Simulation summary

tetragonal Lu$_{4}$FeCo$_{3}$C$_{4}$ in P$\bar{4}$m2, #115; r2SCAN; volume 14.4 Å3/atom